| Compound | Functional | Remark | Valence offset (film less substrate) [eV] | Conduction offset (film less substrate) [eV] |
|---|---|---|---|---|
| orthorhombic germanium difluoride (101) grown on hexagonal molybdenum ditelluride (0001) | r2SCAN+rVV10 with HSE06 band edges | - | -1.94 | 1.99 |
| B1 magnesium oxide (100) grown on tetragonal AgIn5Se8(001) | r2SCAN+rVV10 with HSE06 band edges | - | -0.515 | 5.00 |
| α-CaF2(111) grown on trigonal SrGeTeO6(0001) | r2SCAN+rVV10 with HSE06 band edges | - | -3.47 | 0.777 |
| tetragonal barium peroxide (001) grown on orthorhombic NdRhO3(100) | r2SCAN+rVV10 with HSE06 band edges | 4f levels left out | -0.771 | 0.823 |
| tetragonal AgIn5Se8(001) grown on tetragonal BaCu2O2(001) | r2SCAN+rVV10 with HSE06 band edges | - | -0.894 | -2.30 |
| cubic gallium phosphide (110) grown on orthorhombic perovskite gadolinium orthogallate (100), fit 2 | r2SCAN+rVV10 with HSE06 band edges | 4f levels left out | 3.45 | -0.166 |
| rhombohedral RbLaSe2(10-14) grown on tetragonal lanthanum oxyfluoride (001) | r2SCAN+rVV10 with HSE06 band edges | - | 1.48 | -2.04 |
| orthorhombic sodium pentasulfide (110) grown on cubic strontium zirconate (110) | r2SCAN+rVV10 with HSE06 band edges | - | 0.962 | -1.11 |
| orthorhombic Bi2MoO6(110) grown on B3 beryllium telluride (100), fit 2 | r2SCAN+rVV10 with HSE06 band edges | - | -2.78 | -2.12 |
| I4/mcm CsN3(100) on Fd-3m Si(111) | r2SCAN+rVV10 with HSE06 band edges | - | -4.21 | 0.0815 |
| α-CaF2(110) grown on rhombohedral zinc hexafluorostannate (01-12) | r2SCAN+rVV10 with HSE06 band edges | - | 3.33 | 6.50 |
| columbite-type magnesium niobate (010) grown on scheelite zirconium germanate (001) | r2SCAN+rVV10 with HSE06 band edges | - | 0.0554 | -0.584 |
| NaCl-type sodium iodide (100) grown on cubic calcium telluride (100) | r2SCAN+rVV10 with HSE06 band edges | - | -1.92 | 0.527 |
| orthorhombic Ba2ZnAs2(010) grown on cubic boron phosphide (110) | r2SCAN+rVV10 with HSE06 band edges | - | 1.03 | 0.195 |
| Im-3 IrP3(100) on Fd-3m MgAl2O4(100) | r2SCAN+rVV10 with HSE06 band edges | - | 4.86 | -1.72 |
| R-3 CaPdF6(01-12) on P42/mbc SeO2(100) | r2SCAN+rVV10 with HSE06 band edges | - | -0.932 | -1.51 |